Mg2PbGeP4 (I-4)
functional: hybrid DFT (HSE06)
calculated minimum direct band gap: 1.72 eV

huntite-type YGa3(BO3)4 (R32)
functional: hybrid DFT (HSE06)
calculated minimum direct band gap: 7.02 eV
calculated E_gap with SO coupling: 6.73 eV
ρ_calc: 4.62 g cm⁻³
ΔE vs. competing phases: 4 meV atom⁻¹

Ge3 Pt2 (P-4c2)
functional: DFT (r2SCAN)
ρ_calc: 11.65 g cm⁻³
ΔE vs. competing phases: 337 meV atom⁻¹
atomisation energy per atom: 4.67 eV atom⁻¹
density of states at the Fermi energy: 0.44 per eV per atom

Al6 Ge5 (R-3c)
functional: Boltzmann equation in r2SCAN
relative coherence contribution to the lattice thermal conductivity at 300 K (BTE, r2SCAN): 4.26 %
ratio of maximum to minimum directional lattice thermal conductivity at 300 K from the Boltzmann transport equation with the r2SCAN functional: 1.13
smallest principal value of the lattice thermal conductivity tensor at 300 K calculated with the r²SCAN functional: 6.21 W/m-K
average frequency-normalised phonon linewidth at 300 K (Boltzmann transport, r2SCAN): 1.93 %
average κL at 300 K (BTE, r2SCAN): 6.48 W/m-K

In2 Mg1 N2 (R-3m)
functional: hybrid DFT (HSE06)
calculated band gap Eg: 1.1 eV

Sc3In2Te6 (C2/m)
functional: r2SCAN+rVV10
volume per atom: 31 Å³ per atom

Bi1 F1 S2 Sr1 (P4/nmm)
functional: r2SCAN+rVV10
magnetization M: 0.0 μ_B/atom

Rh1 S1 Sn1 (P2_1/c)
functional: hybrid DFT (HSE06)
calculated minimum direct band gap: 0.91 eV

Ca5As4P4 (C2/m)
functional: hybrid DFT (HSE06)
calculated minimum direct band gap: 1.70 eV

P3 Pd7 Sr2 Zn1 (I-4m2)
functional: anisotropic Eliashberg theory in r2SCAN
superconducting transition temperature from anisotropic Eliashberg theory in r2SCAN, including any correction for spin-orbit coupling: 0.1 K

Ba1 O5 Sr4 (C2/m)
functional: r2SCANh
calculated minimum direct band gap: 4.24 eV
calculated E_gap with SO coupling: 4.16 eV
ρ_calc: 5.27 g cm⁻³
ΔE vs. competing phases: 17 meV atom⁻¹

AlSi3C3N (Pm)
functional: DFT (r2SCAN)
heat of formation: -0.6 eV atom⁻¹